First-principles data

[PBEsol+DMFT] cubic GaZnCoIr [No. 216]: calculated bandgap = 0.00 eV
[PET-MAD-S 1.6 (machine-learned potential)] tetragonal ordered Cs0.5K1.5Se [No. 115]: bulk elastic modulus = 16 GPa